DFT results

Task: estimate the mTASK result for a 2D sheet of MoS3SeW (uniaxial ΔL/L0 = -2% along the in-plane direction orthogonal to a shortest lattice vector).
Answer: calculated Eg (direct) 1.985 eV

Q: What does DFT-LDA give for C3H6CrN2O6 in P21/m?
A: The calculated Eg (direct) is 1.345 eV.

Q: What does SCAN0 give for BeGeLiNaSe4 in I-4 (+1% axial strain along [001] at fixed cross-section)?
A: The calculated Eg (direct) is 4.315 eV.

Task: estimate the LAK result for CuO3Y in Pbcm.
Answer: calculated Eg (direct) 1.637 eV

Task: estimate the PBE0 result for Ga2In2SSe5 in Cm.
Answer: calculated Eg (direct) 1.710 eV

Task: estimate the PBEsol0 result for Al3InP3Sb in Pmm2.
Answer: calculated Eg (direct) 2.174 eV

Q: What does BLYP give for In2O6PbZr in R3?
A: The calculated Eg (direct) is 2.733 eV.

Task: estimate the HSE06+D3 result for C4H8N2O2Se in P-1 ((010) biaxial strain, ε∥ = +1%, ε⊥ = 0).
Answer: calculated Eg (direct) 3.519 eV and mean in-plane normal stress in the tension-positive convention 0.301 GPa